First-principles data

crystal & symmetry & functional & result \\
\hline
ScCoAl4 & Cmcm & r²SCAN & number of 3d electrons per scandium atom in filled states 1.9; centre of gravity of the occupied Sc 3d states with respect to the Fermi energy -1.95 eV; number of 3d electrons per cobalt atom in filled states 8.1; centre of gravity of the occupied Co 3d states with respect to the Fermi energy -1.69 eV; number of 3p electrons per aluminum atom in filled states 2.2; centre of gravity of the occupied Al 3p states with respect to the Fermi energy -3.54 eV \\
monoclinic Ba6AsTe2I3 & C2/m, No. 12 & r²SCAN+rVV10 & number of 5p electrons per barium atom in filled states 6.0; centre of gravity of the occupied Ba 5p states with respect to the Fermi energy -14.94 eV; number of 4s electrons per arsenic atom in filled states 1.8; centre of gravity of the occupied As 4s states with respect to the Fermi energy -10.17 eV; number of 4p electrons per arsenic atom in filled states 5.0; centre of gravity of the occupied As 4p states with respect to the Fermi energy -2.25 eV \\
Ag8SiS6 & Pna21 & r²SCAN & number of 4d electrons per silver atom in filled states 9.8; silver 4d band centre (filled states only, valence band top at zero) -3.41 eV; number of 3p electrons per silicon atom in filled states 2.2; number of 3p electrons per sulfur atom in filled states 4.9; sulfur 3p band centre (filled states only, valence band top at zero) -3.19 eV \\
monoclinic Ti3C2O & C2/m, No. 12 & r²SCAN & number of 3d electrons per titanium atom in filled states 2.6; centre of gravity of the occupied Ti 3d states with respect to the Fermi energy -3.65 eV; number of 2p electrons per carbon atom in filled states 3.4; centre of gravity of the occupied C 2p states with respect to the Fermi energy -3.75 eV; number of 2p electrons per oxygen atom in filled states 5.0; centre of gravity of the occupied O 2p states with respect to the Fermi energy -6.56 eV \\
monoclinic C10H10N4O2 & C2/c, No. 15 & r²SCAN+rVV10 & number of 2p electrons per nitrogen atom in filled states 3.5; nitrogen 2p band centre (filled states only, valence band top at zero) -4.80 eV \\
trigonal Zr2O (zirconium oxide) & P-31m, No. 162 & r²SCAN & number of 4d electrons per zirconium atom in filled states 2.8; centre of gravity of the occupied Zr 4d states with respect to the Fermi energy -1.87 eV; number of 2p electrons per oxygen atom in filled states 4.8; centre of gravity of the occupied O 2p states with respect to the Fermi energy -6.86 eV \\
monoclinic Na2Li2TcO4 (sodium lithium technetium oxide) & C2/m, No. 12 & r²SCAN & number of 4d electrons per technetium atom in filled states 4.8; technetium 4d band centre (filled states only, valence band top at zero) -3.41 eV; number of 2p electrons per oxygen atom in filled states 5.2; oxygen 2p band centre (filled states only, valence band top at zero) -3.36 eV \\
tetragonal PdSn5As4 (palladium tin arsenide) & I4/mmm, No. 139 & r²SCAN & number of 4d electrons per palladium atom in filled states 9.4; centre of gravity of the occupied Pd 4d states with respect to the Fermi energy -3.00 eV; number of 5s electrons per tin atom in filled states 1.5; centre of gravity of the occupied Sn 5s states with respect to the Fermi energy -6.81 eV; number of 5p electrons per tin atom in filled states 2.2; number of 4s electrons per arsenic atom in filled states 1.7 \\